Computed values

Calculations on HfRu(110) covered by Al(110) with r2SCAN+rVV10 yield a work of separation of 3.32 J/m², a shortest distance across of 2.54 Å and a contact potential of -0.356 eV.

With r2SCAN+rVV10 with HSE06 band edges, we obtain for P63/mmc Co(0001) on P-3m1 MgBr2(0001) (remark: this method failed a lab check: a barrier's change between two metals on one substrate) an electron barrier of 1.21 eV and a hole barrier of 4.24 eV.

With r2SCAN+rVV10 with HSE06 band edges, we obtain for CeO2(110) with a KBr(110) overlayer, fit 2 a valence offset (film less substrate) of -0.346 eV and a conduction offset (film less substrate) of 1.69 eV.

Calculations on Ti3Ru on a-ZrO2 with r2SCAN (remark: a learned potential made the glass; this method failed a lab check: effective work function on HfO₂) yield an effective work function of 3.81 eV.